* In3Sb in #25: MACE-MPA-0 (machine-learned potential) enthalpy of formation 0.0 eV atom⁻¹
* In2Pd2AuNi in #156: PBE density of states N(E) averaged over approximately EF ± 0.2 eV 0.434 states/eV per atom
* delta-tantalum mononitride: PBE average electron speed at the Fermi level 9.994 10⁵ m/s
* ordered Sn0.125Si0.875C in #8: PBE (remark: doubtful) CBM effective mass 0.36 m_e